Computed values

Formula	System	Method	Remark	In-plane stress along the cell's 4.99 Å edge (of the equally strained bulk crystal, positive if tensile) [GPa]	In-plane stress perpendicular to the cell's 4.99 Å edge (of the equally strained bulk crystal, positive if tensile) [GPa]	In-plane shear stress magnitude along the cell's 4.99 Å edge (of the equally strained bulk crystal) [GPa]	Surface stress along the cell's 4.99 Å edge (positive if tensile) [N/m]	Surface stress perpendicular to the cell's 4.99 Å edge (positive if tensile) [N/m]	Magnitude of the shear surface stress along the cell's 4.99 Å edge [N/m]
freestanding (001)-oriented ZrO$_2$ thin film 6 cation layers thick, cut from the ferroelectric orthorhombic Pca2_1 phase	polar axis along c, under -1.5% biaxial strain, 1 OH⁻ adsorbed on the positive surface and 1 H⁺ on the negative surface per 26 Å² cell	r2SCAN+rVV10	not checked against measurements	-7.12	-7.45	0.03	2.72	0.10	2.48